Computed values

| compound | symmetry | functional | result | experimental value |
|---|---|---|---|---|
| LiSrFeF<sub>6</sub> | P2<sub>1</sub>/c, No. 14 | r²SCAN+U shifted to the HSE06 gap | static refractive index n(0) 1.48; electronic part of the relative permittivity (ε<sub>el</sub>) 2.19; refractive index at 589 nm 1.49; long-wavelength refractive-index anisotropy 0.013; optical birefringence at 589 nm 0.014; Abbe number (ν<sub>d</sub>) 58 | - |
| Sr2RhH5 | I4mm | r²SCAN shifted to the HSE06 gap | static refractive index n(0) 2.51; electronic part of the relative permittivity (ε<sub>el</sub>) 6.28; refractive index at 589 nm 2.05; long-wavelength refractive-index anisotropy 0.384; optical birefringence at 589 nm 0.363; energy at which direct absorption first reaches 1 per micrometre 1.29 eV | - |
| SrFeP<sub>2</sub>O<sub>7</sub> | P2<sub>1</sub>/c, No. 14 | r²SCAN+U shifted to the HSE06 gap | static refractive index n(0) 1.66; electronic part of the relative permittivity (ε<sub>el</sub>) 2.76; refractive index at 589 nm 1.68; long-wavelength refractive-index anisotropy 0.010; optical birefringence at 589 nm 0.010; Abbe number (ν<sub>d</sub>) 65 | - |
| Li<sub>2</sub>HfZrPt<sub>2</sub>Ga<sub>2</sub> | P-4m2, No. 115 | r²SCAN shifted to the HSE06 gap | static refractive index n(0) 3.89; electronic part of the relative permittivity (ε<sub>el</sub>) 15.1; refractive index at 589 nm 4.84; long-wavelength refractive-index anisotropy 0.002; optical birefringence at 589 nm 0.001; energy at which direct absorption first reaches 1 per micrometre 2.41 eV | - |
| NaYGe<sub>2</sub>O<sub>6</sub> | C2/c, No. 15 | r²SCAN shifted to the HSE06 gap | static refractive index n(0) 1.71; electronic part of the relative permittivity (ε<sub>el</sub>) 2.94; refractive index at 589 nm 1.73; long-wavelength refractive-index anisotropy 0.023; optical birefringence at 589 nm 0.024; Abbe number (ν<sub>d</sub>) 50 | - |
| Ba<sub>3</sub>Ca<sub>4</sub>Sn<sub>4</sub> | Immm, No. 71 | r²SCAN shifted to the HSE06 gap | static refractive index n(0) 3.74; electronic part of the relative permittivity (ε<sub>el</sub>) 14.0; refractive index at 589 nm 4.64; long-wavelength refractive-index anisotropy 0.453; optical birefringence at 589 nm 1.631; energy at which direct absorption first reaches 1 per micrometre 0.61 eV | - |
| MgPb<sub>2</sub>As<sub>2</sub> | Cmc2<sub>1</sub>, No. 36 | r²SCAN+rVV10 shifted to the HSE06 gap | static refractive index n(0) 4.86; electronic part of the relative permittivity (ε<sub>el</sub>) 23.6; refractive index at 589 nm 4.90; long-wavelength refractive-index anisotropy 0.389; optical birefringence at 589 nm 1.178; energy at which direct absorption first reaches 1 per micrometre 0.74 eV | - |
| blue vitriol (CuSO<sub>4</sub>·5H<sub>2</sub>O) | - | r²SCAN+rVV10 shifted to the HSE06 gap | static refractive index n(0) 1.52; electronic part of the relative permittivity (ε<sub>el</sub>) 2.30; refractive index at 589 nm 1.52; long-wavelength refractive-index anisotropy 0.021; optical birefringence at 589 nm 0.022; Abbe number (ν<sub>d</sub>) 87 | refractive index 1.5368 (chalcanthite, at 589 nm, single value), size of the birefringence 0.029 (chalcanthite, single crystal, at 589 nm) |
| CsCmTe<sub>4</sub> | P4/nbm, No. 125 | r²SCAN+rVV10 shifted to the HSE06 gap | static refractive index n(0) 3.02; electronic part of the relative permittivity (ε<sub>el</sub>) 9.13; refractive index at 589 nm 3.76; long-wavelength refractive-index anisotropy 0.845; optical birefringence at 589 nm 1.710; energy at which direct absorption first reaches 1 per micrometre 1.66 eV | - |
| C10H8B2N4F4 | C2/m | r²SCAN+rVV10 shifted to the HSE06 gap | static refractive index n(0) 1.96; electronic part of the relative permittivity (ε<sub>el</sub>) 3.84; refractive index at 589 nm 2.39; long-wavelength refractive-index anisotropy 0.875; optical birefringence at 589 nm 1.724; energy at which direct absorption first reaches 1 per micrometre 2.23 eV | - |
| Rb2U3HfO12 | R-3m | r²SCAN shifted to the HSE06 gap | static refractive index n(0) 1.94; electronic part of the relative permittivity (ε<sub>el</sub>) 3.77; refractive index at 589 nm 2.00; long-wavelength refractive-index anisotropy 0.001; optical birefringence at 589 nm 0.012; Abbe number (ν<sub>d</sub>) 23 | - |
| NpS<sub>2</sub>Cl<sub>2</sub> | C2/m, No. 12 | r²SCAN+rVV10 shifted to the HSE06 gap | static refractive index n(0) 2.24; electronic part of the relative permittivity (ε<sub>el</sub>) 5.02; refractive index at 589 nm 2.60; long-wavelength refractive-index anisotropy 0.190; optical birefringence at 589 nm 0.568; energy at which direct absorption first reaches 1 per micrometre 1.97 eV | - |